Computed values

DFT-PBEsol gives a neutral Fe vacancy (site 1 of 2) in MnFe6Ga (P-6m2) (24-atom cell) (remark: doubtful) a DOS within ~0.4 eV of E_F of 1.048 states/eV per atom, a spin polarization ratio near the Fermi energy of -3.42 %, a total spin magnetic moment of the cell of 16.04 μB and a maximum site-projected spin moment of 2.644 μB. DFT-r2SCAN predicts that a (100)-oriented surface of ZnPt2ScLa (I-4m2, no. 119) (4.1 Å thin film) has a mean NN distance of 2.617 angstrom, a film thickness t from the outermost nuclear positions of 2.439 angstrom and a shortest interatomic distance of 2.516 angstrom. DFT-r2SCAN gives ordered Hf0.5Ti2.5Si2 (P4/m, no. 83) a DOS within ~0.4 eV of E_F of 0.701 states/eV per atom and a ΔE_mix vs. P4/mbm Hf3Si2 and P4/mbm Ti3Si2 of 19.78 meV per atom. DFT-HSE06 gives Ba3SrSn2O8 (Amm2) a ΔE_mix vs. I4/mmm Ba2SnO4 and I4/mmm Sr2SnO4 of 7.678 meV per atom. DFT-r2SCAN gives Sn2Fe3Mn3 (Pm, no. 6) (remark: doubtful: it includes the strain energy of another functional's geometry) a ΔE_mix vs. P63/mmc Mn3Sn and P63/mmc Fe3Sn of -14.56 meV per atom. MS-PBEl predicts that a neutral O vacancy (site 2 of 3) in KH3Cu2P2O8F2 (C2/m, no. 12) (36-atom supercell) has a total spin magnetic moment of the cell of 4 μB and a maximum site-projected spin moment of 0.729 μB. SOGGA gives a (10-11)-oriented surface of Fe7V6 (R-3m, no. 166) (11.8 Å thin film) (remark: doubtful) a net magnetic moment μ of 0.71 μ_B/atom. BEEF-vdW gives a free-standing 2D crystal of SnGeTe3 (P-31m, no. 162) (3 ML) a DOS within ~0.2 eV of E_F of 0.452 states/eV per atom. DFT-PBEsol gives a (001)-oriented surface of Cu4Au5 (I4/mmm, no. 139) (3.6 Å thin film) an E_surf of 1.47 J/m^2. DFT-r2SCAN gives the (11-20) surface of Sc3HfSn2C2 (P3m1) (6.7 Å film) a mean NN distance of 2.357 angstrom, a film thickness t from the outermost nuclear positions of 4.907 angstrom and a shortest interatomic distance of 2.106 angstrom. DFT-PBEsol predicts that the (10-10) surface of WNi2 (P6/mmm) (7.0 Å film) has an E_surf of 3.07 J/m^2. HISS predicts that a neutral Sc-on-Mg antisite defect (next to 2 La, 10 Mg and 2 Sc) in ScLaMg6 (P4/mmm, no. 123) (32-atom supercell) has a DOS within ~0.4 eV of E_F of 0.465 states/eV per atom. DFT-r2SCAN predicts that substitutional Cd on the Ga site (site 3 of 4) in Ga7AsSb6 (Imm2, no. 44) (1 out of 14) has a calculated energy separation between the highest filled and lowest empty states of 0.000 eV. OFR2 predicts that Au5Pd3 (Cmmm, no. 65) has a DOS within ~0.4 eV of E_F of 0.595 states/eV per atom. PBEsol+DMFT gives substitutional Sn on the Ga site in D03 GaFe3 (with 25% tin) a largest paramagnetic-state d-shell local moment at long times of 2.408 μB and a largest instantaneous d-shell magnetic moment of 2.661 μB. DFT-HSE06 predicts that TiCu2Al4 (R3m) has a DOS within ~0.4 eV of E_F of 0.385 states/eV per atom. SevenNet-0 (machine-learned potential) gives the neutral Mn self-interstitial in TiMnAgS4 (Imma, no. 74) (28-site supercell, all Δμ = 0 relative to the elemental phases) an E_f of 0.14 eV. vdW-DF-C09 predicts that a free-standing 2D crystal of PdCr2Te6 (P-31m, no. 162) (thickness 1 layer) has a net magnetic moment μ of 0.57 μ_B/atom. rVV10 predicts that a free-standing 2D crystal of V2SnPtSe8 (C2/m, no. 12) (2 ML) (remark: doubtful: the cells may differ in a second way, such as a distortion that only some of them made, so their differences needn't come from the stated change) has an electron work function of 5.40 eV. DFT-r2SCAN gives Ca6Sc2N2BiSb3 (C2, no. 5) a mean bond length at the Sb site for 9-fold coordination of 3.244 angstrom and a mean bond length at the Bi site for 9-fold coordination of 3.260 angstrom. DFT-r2SCAN gives a (11-20)-oriented surface of Ga2Cu2ScCa (P-3m1, no. 164) (6.4 Å thin film) an electron work function of 4.03 eV. DFT-PBEsol gives ordered Cd0.6Zn0.4Se0.6S0.4 (Cm, no. 8) a volume of 24.3 Å3/atom. AM05 gives NiCo4Nb (F-43m, no. 216) a DOS within ~0.4 eV of E_F of 1.482 states/eV per atom, a spin polarization ratio near the Fermi energy of -56.98 % and a maximum site-projected spin moment of 1.134 μB. r²SCAN+SOC gives AuPd2La (Pmma, no. 51) a DOS within ~0.2 eV of E_F of 0.283 states/eV per atom.